Computed values

Q: What does DFT (PBEsol) give for the band of the twist of CH2 bonded to two C (mixed with the twist of CH2 bonded to C and Si; one mode per cell) at the reacting site after the step Si-H* + Si(nPr)Cl3 → Si-Si(nPr)Cl2* + HCl on Si(100)-(2×1):H with one H bonded to each Si of every dimer (simulation cell of 1.2 nm²) (remark: not checked against measurements; the product may have lower forms)?
A: The IIR per cell (E ⊥ surface) is 0.3 km/mol.

Q: What does DFT (PBEsol) give for the band of the Hf-O stretch of OH bonded to Hf (3 modes per cell) on hydroxylated (-111) surface of monoclinic HfO2 with 2.3 terminal OH/nm², 2.3 bridging OH/nm² and 2.3 H2O/nm² (simulation cell of 1.3 nm²) (remark: not checked against measurements; less sure, as it couples to atoms that were held; rough, from few k-points)?
A: The IR band intensity per simulation cell (sum over both field directions parallel to the surface) is 23 km/mol.

Q: What does r2SCAN+rVV10 give for the band of the antisymmetric Si-Cl stretch of Cl bonded to Si (mixed with the skeletal bend at Si bonded to C, two Cl and O; one mode per cell) at the reacting site after the step O-H* + Si(nPr)Cl3 → O-Si(nPr)Cl2* + HCl on amorphous SiO2 with 4.1 OH/nm² (simulation cell of 1.5 nm²) (remark: not checked against measurements; one small patch, and a learned potential made the glass; the product may have lower forms)?
A: The IIR per cell (E ⊥ surface) is 53 km/mol.

Q: What does r2SCAN+rVV10 give for the band of the antisymmetric C-H stretch of CH2 bonded to C and N (2 modes per cell) at the reacting site after the step O-H* + Hf(NEtMe)4 → O-Hf(NEtMe)3* + HNEtMe on Ge(100)-(2×1), with one OH and one H on each dimer, and every OH on the same side of the row (1.3 nm² cell) (remark: not checked against measurements; this method's intensities are noisy on Si and Ge, and weak ones by twofold or more; the product may have lower forms)?
A: The IIR per cell (E ⊥ surface) is 23 km/mol.